Computed values

InGa3AlSb5 (Cm), -1.5% uniaxial strain along [1-100] by r²SCAN -> computed band gap E_g 0.21 eV